DFT results

initially bare cubic TaN(100), after replacing 5.2 N per nm² by 3 F each, 0.77 nm² cell; r2SCAN+rVV10 (remark: a rebuilt layer, which a real surface needn't reach; r2SCAN+rVV10's magnetism here may be an artefact; the slab may be too thin; the starting surface has a lower form); number of cleaved back bonds in the supercell 12
sinoite (Si₂N₂O), O-site vacancy next to substitutional C on the N site, charge +2, spin 1/2, about C1 symmetry, nucleus: O with 2 Si at 1.62 Å, 2.81 Å from the atom with the most spin; HSE06; ¹⁷O A_iso -5.41 MHz; ¹⁷O dipolar hyperfine coupling T (A∥ = a_iso + 2T) -3.48 MHz; nuclear quadrupole coupling constant of ¹⁷O -5.16 MHz; asymmetry of the EFG tensor 0.14; integrated spin magnetization in the atom's Voronoi volume 0.020 electrons; s-orbital spin population in the atom's PAW sphere 0.001 electrons
the reaction SiClI3* → SiI3* + Cl* on Si-terminated tetragonal MoSi2(112); rev-vdW-DF2 (remark: not checked against measurements; an adsorbate has partly split); energy of reaction with all species adsorbed separately -0.35 eV
OH-covered (0001) face of α-Al₂O₃ bearing 15.3 bridging OH groups per square nanometre, ordered monolayer of the silanetriol C10H7F17O3Si (O-H* + R-Si(OH)3 → O-Si(OH)2R* + H2O, R = 1H,1H,2H,2H-perfluorodecyl), 3.41 molecules per nm², 2 per cell; rev-vdW-DF2 (remark: this kind of calculation missed its lab check; such tilts were far too large; the silanes aren't cross-linked); average angle between the molecular tails and the surface normal 30 degrees
L12 NbZn₃; rev-vdW-DF2 (remark: not checked against measurements); harmonic formation enthalpy at 298 K -0.165 eV atom⁻¹
monoclinic HfZrO₄ [P2₁, monoclinic], substitutional Cu on the Zr site, an ordered alloy; r2SCAN with HSE06 band edges (remark: such peaks were too low in GaN; this method missed its lab check on levels); luminescence band maximum for radiative capture of a hole by the defect with charge -3 2.22 eV
bare TiN(100), RuO4 adsorbed on a full inhibitor layer of ethanol (bound by EtOH → C2H5O* + ½ H2; 6.7 per nm²), 1.78 nm² cell; transition-state theory on rev-vdW-DF2//r2SCAN+rVV10 (remark: not checked against measurements; its electronic state is in doubt; the adsorbed precursor is ionized, so this holds only at about one per cell; with estimated vibrations); Arrhenius parameter E_a of molecular desorption at 250 °C 0.81 eV; log10 k_des (k_des in s⁻¹) for desorption of the intact molecule at 150 °C 5.7; log10 k_des (k_des in s⁻¹) for desorption of the intact molecule at 250 °C 7.6; log10 k_des (k_des in s⁻¹) for desorption of the intact molecule at 350 °C 8.8
gas-phase ion-pair formation e⁻ + HfCl3(Me-amd) → HfCl3⁺ + Me-amd⁻ + e⁻, Me-amd: N,N'-dimethylacetamidinato; ωB97M-V//ωB97X-D3(BJ) (remark: not checked against measurements); thermochemical reaction threshold ΔE(0 K) 11.30 eV
orthorhombic PtSi [Pnma, orthorhombic], vacancy-mediated Si self-diffusion jump, 3.41 Å jump with fractional vector -0.5, 0, 0.33; LAK + a wind-force scattering model (remark: the same calculation in r2SCAN missed its lab check; the crystal distorts easily, so it may depend on the cell; its sign is often wrong in transition metals); electromigration wind-force coefficient K, Z*_wind × ρ, with j parallel to the jump vector (negative = force in the direction of electron flow) -48 micro-ohm cm
Au6 cluster adsorbed on monolayer WS₂, lowest form found, unreacted with the surface; HSE06+D3(BJ)//r2SCAN+rVV10 (remark: the same calculation in r2SCAN+rVV10 missed its lab check; the flat form isn't level); energy gain per atom on clustering of isolated adatoms (positive if clustering is favourable) 1.43 eV; per-atom atomisation energy of the adsorbed cluster into gas-phase atoms, leaving the clean slab 2.32 eV; dissociation energy into adsorbed 4-atom and 2-atom clusters 1.72 eV
wurtzite GaN [P63mc], Pt on Ga's site, net spin 2 μB at charge -1 and 1 μB at charge -2; r2SCAN (remark: one charge would lose its carrier to a band; such values missed their lab check); luminescence band width at 0 K for capture of a hole by the defect with charge -2 0.33 eV
one P atom filling a single Ta vacancy 1.2 Å beneath the Si-terminated (101̄2) facet of TaSi₂, P relaxes off the site; r2SCAN+rVV10 on rescaled rev-vdW-DF2 geometries (remark: the same calculation in rev-vdW-DF2 missed its lab check on pure metals; metastable, as the impurity lies lower away from the site); substitutional impurity formation energy (μ_P set by gaseous PH₃ minus 3/2 H₂, μ_Ta by bulk solid Ta) 2.46 eV
superlattice of alternating rutile TiO₂ and SnO₂ layers in the (001) orientation, 2 and 2 cation planes in turn, stress-free, space group P-421m, the ideal rutile cell's axes a ≤ b; LDA (remark: the same calculation in PBEsol on the r2SCAN+rVV10 structure missed its lab check); optical relative permittivity parallel to a 5.76; high-frequency relative permittivity ε_∞ in the b direction 5.76; optical dielectric constant along the c axis 6.31
reaction MoOCl4(g) + 3/2 N2H4(g) → Mo(s) + 3/2 N2(g) + 4 HCl(g) + H2O(g); rev-vdW-DF2 (remark: this method missed its lab check, putting depositions too far uphill); reaction energy without zero-point or thermal corrections 0.48 eV; Δ_rG at 200 °C, p_i = 1 bar for every gas -2.67 eV; Δ_rG at 300 °C, p_i = 1 bar for every gas -3.21 eV; Δ_rG at 400 °C, p_i = 1 bar for every gas -3.76 eV
Hf₀.₅Zr₀.₅O₂ (Pca2₁) doped with Ge at 6.25% of the cation sublattice, (111) film at +1% biaxial strain, one quasi-random Hf15Zr15Ge2O64 cell, uniform polarization reversal through the tetragonal structure; r2SCAN (remark: the same calculation in r2SCAN+rVV10 missed its lab check; the tetragonal structure is distorted; real films switch at far lower fields); intrinsic coercive field from the maximum slope of the switching path, forward 8.8 MV/cm; backward-switching intrinsic E_c, from the steepest gradient of the energy–polarization path 8.0 MV/cm
WSi2 [I4/mmm], free-standing 0.68 nm thick (110) film, 3 atomic layers, with 5.6 Cl atoms/nm² adsorbed in an ordered layer on the top face; r2SCAN (remark: magnetic here, unlike the bulk, perhaps spuriously); Cl height above the topmost atom of the film 2.35 Å; shortest Cl(ads)–W interatomic distance 2.35 Å
m-ZrO₂ (space group P21/c) with substitutional Al at 3.12% of cation sites and F at 1.56% of anion sites, stress-free, one quasi-random Zr31AlO63F cell; r2SCAN+rVV10; ECN(F) 3.0; average bond length of F 2.247 Å
organosilica glass (SiCOH) with Si:CH3 = 3:2 (model composition Si₂₇C₁₈O₄₅H₅₄), one HCl molecule, at one cell's bottleneck, centred 1.64 Å from the nearest atom of the undisturbed glass, closest contact H to O 1.78 Å; transition-state theory on r2SCAN+rVV10 (remark: not checked against measurements; the glass is a bond-switching model; may hold only below about 10^5 Pa; what the saddle joins is unconfirmed; one of the path's saddles is unconfirmed, so the barrier may be too low; a lower path may be missing; the top is approximate, as no saddle converged; uncertain by an order of magnitude or more; a real film may be far more permeable); log10 P at 25 °C for that cell (dilute-gas permeability P in mol/(m·s·Pa)) -17.5
the gas-phase reaction ZnMe(acac) → ZnMe + acac, acac: acetylacetonato; a collision-limit estimate on CCSD(T)//PBE0-D3(BJ) (remark: not checked against measurements); maximum possible log10 k∞ at 200 °C, k∞ in s⁻¹ -27.6; maximum possible log10 k∞ at 300 °C, k∞ in s⁻¹ -19.4; maximum possible log10 k∞ at 400 °C, k∞ in s⁻¹ -13.7
the reaction SiO* → O* + Si* on Ru(10-11); harmonic transition-state theory on optB88-vdW//rev-vdW-DF2 (remark: the same calculation in rev-vdW-DF2 missed its lab check on barriers); log10 k_f(200 °C) in s⁻¹ 8.2; log10 k_f(300 °C) in s⁻¹ 9.0; log10 k_f(400 °C) in s⁻¹ 9.6; log₁₀(k_−1/s⁻¹), reverse step, per site with θ = 1 for each reacting adsorbate, T = 300 °C 4.5; log10 of the reactive sticking probability at 300 °C 0.0
reaction NiCp2(g) + 2 SiH3Cl(g) → NiSi(s) + 2 CpH(g) + SiCl2(g) + 2 H2(g); r2SCAN+rVV10//rev-vdW-DF2 (remark: this method missed its lab check, putting depositions too far uphill); reaction energy without zero-point or thermal corrections -0.02 eV; Δ_rG at 200 °C, p_i = 1 bar for every gas -1.22 eV; Δ_rG at 300 °C, p_i = 1 bar for every gas -1.47 eV; Δ_rG at 400 °C, p_i = 1 bar for every gas -1.71 eV
second transition state in the aqueous cleavage of the Si-H bond of SiH(GeH3)F-H (a cluster model of SiGe) by water, 3 further explicit waters, in pure water, associative path; at this point: Si-H breaks and H transfer; B3LYP-D4/C-PCM; length of the Si–H bond to the leaving group 1.738 Å; magnitude of the imaginary vibrational frequency 939 cm-1
amorphous InGaZnO4 of low density (5.24 g/cm³), Ga atom (bonded to 4 O; 3.81 Å from the defect) at an O vacancy holding one H (charge -1; as H on metal; the missing O was bonded to 2 Ga and 2 Zn; nearest metals Ga at 1.8 Å, Zn at 2.5 Å, Ga at 2.9 Å, In at 3.3 Å and Zn at 3.5 Å); r2SCAN (remark: not checked against measurements; a learned potential made the glass; it may ionize in a larger cell; metals trap two of the electrons, and in HSE06 such forms are almost never as stable as charge +1; includes a lasting rearrangement of the glass; without the cell's charged background, about 0.2 eV higher per unit of positive charge; with the core hole its sign may differ); Ga 1s binding energy shift without final-state effects, relative to the Ga average in the defect-free film 0.11 eV; initial-state contribution to the Ga 1s binding energy shift, referenced to the same atom with no defect present 0.04 eV
first intermediate in the aqueous cleavage of the Si-O bond of Si(OSiH3)2(OH)-OSiH3 (a cluster model of SiO2) by HF with H3O⁺, 3 further explicit waters, etchant at 1 mol/L, its parts already together, associative path; at this point: adduct; ωB97M-V/SMD//B3LYP-D4; Si-O WBO (bond to leaving group) 0.69; charge of the central Si in Knizia's intrinsic atomic orbital scheme 1.91 e; intrinsic atomic orbital (IAO) charge of the departing oxygen -1.02 e; Si–F Wiberg index for the newly created bond 0.48